First-principles data

PBEsol ΔSCF on r2SCAN+rVV10 geometries run on clean α-Al2O3(0001) slab, surface Al atom (bonded to 5 O; 0.7 Å below the adsorbate-free surface's top heavy atom) beside reacted AlEt3 (split into C2H5Al (on O) and 2 × C2H5 (on Al)), areal coverage of 0.73 per square nanometer (remark: its lab check passed, but had no case like this; other products may be lower) finished: Al 2p3/2 core-level shift with respect to the substrate line = 0.01 eV
PBEsol ΔSCF on r2SCAN+rVV10 geometries run on bare RuAl(110), surface Al atom (bonded to 6 Ru and 3 Al, and to F of the adsorbate; level with the adsorbate-free surface's top heavy atom) beside reacted HF (split into F (on Al and Ru) and H (on Ru)), coverage 1.00 per nm² (remark: its lab check passed, but had no case like this; other products may be lower) finished: Al 2p3/2 core-level shift with respect to the substrate line = 0.93 eV
HSE06 ΔSCF on r2SCAN+rVV10 geometries run on bare AlN (10-10) substrate, surface Al atom (bonded to 3 N, and to S of the adsorbate; 0.1 Å below the adsorbate-free surface's top heavy atom) beside intact adsorbed EtSH, areal coverage of 1.08 per square nanometer (remark: its lab check passed, but had no case like this; at best metastable, as a reacted form is lower) finished: Al 2p3/2 core-level shift with respect to the substrate line = 0.46 eV
RPBE ΔSCF on r2SCAN+rVV10 geometries run on bare NiAl(110), surface Al atom (bonded to 6 Ni and 3 Al, and to O of the adsorbate; 0.2 Å above the adsorbate-free surface's top heavy atom) beside intact adsorbed N2O, coverage 1.08 per nm² (remark: its lab check passed, but had no case like this; at best metastable, as a reacted form is lower) finished: Al 2p3/2 core-level shift with respect to the substrate line = 0.24 eV